Calculated properties

In5GaAl2O12 (space group P1)
functional: DD-r2SCANH
calculated E_g: 4.6 eV

Na2Be2PAs (space group P-6m2)
functional: DFT-r2SCAN
formation energy per atom: -0.6 eV per atom

D019 Ti3In (space group P63/mmc)
functional: HSE03
volume: 18 A^3/atom

ZrPtZn2 (space group Cmcm)
functional: DFT-PBEsol
lowest optical-branch frequency at the BZ center (negative for an imaginary mode): 81.93 1/cm
EPC constant λ: 0.407
mean free path of electrons at 300 K: 6.652 nm

ordered MgS0.2Te0.8 (space group I-4m2)
functional: DFT-r2SCAN
elastic-constant Debye temperature T_D: 216.7 K

Ca3Cd2Cu2As4 (space group P-3m1), biaxially strained by -1.5% in the (11-20) plane
functional: DFT-PBEsol
remark: doubtful: the gap is so narrow that the bands may be crossed or inverted
calculated min. direct gap: 0.275 eV

MoGaSb (space group I4mm)
functional: PBEsol+DMFT
max. long-lived d moment (PM state): 0.000 μB
maximum short-time (τ = 0) d-shell moment: 1.732 μB
mass enhancement factor: 1.087

Au6ZnCu2 (space group P-1)
functional: DFT-r2SCAN
volume: 16 A^3/atom

CuGeSiP3 (space group Cm)
functional: DFT-PBEsol
compression modulus: 97 GPa

In3GaB2Sb6 (space group P3m1)
functional: DFT (LDA)
remark: doubtful: it includes the strain energy of another functional's geometry
formation energy per atom: 0.3 eV per atom

ZrWS4 (space group Cm)
functional: HSE06+D3(BJ)
compression modulus: 61 GPa

KSrRhH6 (space group F-43m), biaxially strained by +3% in the (110) plane
functional: DFT-HSE06
calculated E_g: 4.3 eV

Mg4CdZnO6 (space group P-3m1), -0.8% uniaxial strain parallel to [0001]
functional: DFT-PBEsol
remark: without LO-TO splitting
ω_max(Γ): 644 1/cm

L12 Au3Cu, +3.6% shear, axes [110] and [001]
functional: DFT-PBEsol
remark: doubtful: the k-mesh, or the interpolation on it, may be too coarse
density of electronic states g(E) within roughly 0.2 eV on either side of the Fermi level: 0.299 states/eV per atom
⟨v_F⟩: 8.536 10⁵ m/s

Mo5RuAgAl (space group Pmm2)
functional: DFT-HSE06
density of electronic states g(E) within roughly 0.2 eV on either side of the Fermi level: 0.425 states/eV per atom

HfAuCuZn (space group F-43m)
functional: DFT-HSE06
lowest optical-branch frequency at the BZ center (negative for an imaginary mode): 106.2 1/cm

Cs2CdCl2Br2 (space group I4/mmm)
functional: WC
remark: without LO-TO splitting
ω_max(Γ): 219 1/cm

Sc2S2BrI (space group Pmm2)
functional: rVV10
formation energy per atom: -2.0 eV per atom

BiSbO3 (space group Pna21), -3% uniaxial strain along [100]
functional: DFT-r2SCAN
remark: without LO-TO splitting
ω_max(Γ): 670 1/cm

VP2 (space group C2/m), -1.6% uniaxial strain parallel to [001]
functional: PBEsol+DMFT
max. long-lived d moment (PM state): 0.043 μB
maximum short-time (τ = 0) d-shell moment: 1.782 μB
mass enhancement factor: 1.146

scheelite ScVO4, biaxially strained by -2% in the (110) plane
functional: PET-OMAD-S (machine-learned potential)
strain-induced change in total energy: 3.051 meV/atom
average in-plane stress (tensile positive): -2.229 GPa

Ga3Al2As3P2 (space group Cm)
functional: MACE-MPA-0 (machine-learned potential)
lowest optical-branch frequency at the BZ center (negative for an imaginary mode): 71.08 1/cm

AuB (space group P-3m1), on the lattice of PtB
functional: MS0
density of electronic states g(E) within roughly 0.2 eV on either side of the Fermi level: 0.449 states/eV per atom
⟨v_F⟩: 6.514 10⁵ m/s

Sc2Ag4Cu2B (space group I4/mmm)
functional: SevenNet-0 (machine-learned potential)
remark: without LO-TO splitting
ω_max(Γ): 463 1/cm